Calculated properties

WTi7Si5Ge3 [Pm], V_Ti⁰ defect (site 6 of 7), 32-atom cell | r2SCAN | electronic DOS in a window of about ±0.4 eV centered on the Fermi energy 0.582 states/eV per atom
Sr5Si2As [Fmmm] | HISS | electronic DOS in a window of about ±0.4 eV centered on the Fermi energy 0.246 states/eV per atom
Cu3AsS4 [I-42m], P_As defect, 1 in 4 | rMS-RPBEl (remark: doubtful: the average over energy may be far from the value at the Fermi level itself, and can even change the other way) | electronic DOS in a window of about ±0.4 eV centered on the Fermi energy 0.153 states/eV per atom
V (vanadium) [Im-3m], Co_V defect, 1 in 32 | r2SCAN | electronic DOS in a window of about ±0.4 eV centered on the Fermi energy 1.476 states/eV per atom
Ti4Nb3N7 [C2/m] | HISS | electronic DOS in a window of about ±0.4 eV centered on the Fermi energy 0.272 states/eV per atom
Zr3Zn3N [Fd-3m] | r2SCAN+SOC | electronic DOS in a window of about ±0.4 eV centered on the Fermi energy 0.605 states/eV per atom
Sr2AuIn3 [Cm] | PBEsol | electronic DOS in a window of about ±0.4 eV centered on the Fermi energy 0.474 states/eV per atom
La4RuCu3 [Pmm2] | r2SCAN+SOC | electronic DOS in a window of about ±0.4 eV centered on the Fermi energy 0.801 states/eV per atom
Nb8MoRh7 [I4mm], middle pair | HISS | electronic DOS in a window of about ±0.4 eV centered on the Fermi energy 0.691 states/eV per atom
In2Al2N3P [Pm], neutral In-on-P antisite, 32-atom cell | HISS | electronic DOS in a window of about ±0.4 eV centered on the Fermi energy 0.015 states/eV per atom
Fe3PtPdNi3 [P4mm], Ni_Fe⁰ defect (next to 4 Fe, 4 Ni and 4 Pd), 32-atom cell | r2SCAN | electronic DOS in a window of about ±0.4 eV centered on the Fermi energy 0.772 states/eV per atom | spin polarisation near the Fermi level -63.60 % | net magnetic moment of the simulation cell (spin only) 45.77 μB | maximum local spin moment 3.267 μB
In2Ga6N7Sb [Pm], Li_i⁰ defect, 32-atom cell | r2SCAN | electronic DOS in a window of about ±0.4 eV centered on the Fermi energy 0.116 states/eV per atom
Ta4MoS3Se7 [Cm], As_S defect (site 3 of 3), 1 in 9 | HSE06+D3(BJ) | electronic DOS in a window of about ±0.4 eV centered on the Fermi energy 0.431 states/eV per atom
Mg2Pt3Si [R-3m] | LDA (VWN) | electronic DOS in a window of about ±0.4 eV centered on the Fermi energy 0.261 states/eV per atom
Sr2Zn4AlGe3 [P-4m2], V_Zn⁰ defect (site 3 of 3), 30-atom cell | PBEsol (remark: doubtful) | electronic DOS in a window of about ±0.4 eV centered on the Fermi energy 0.271 states/eV per atom
Ca2Cu4GeAs3 [C222], Sb_As defect (4-fold site), 1 in 9 | PBEsol | electronic DOS in a window of about ±0.4 eV centered on the Fermi energy 0.266 states/eV per atom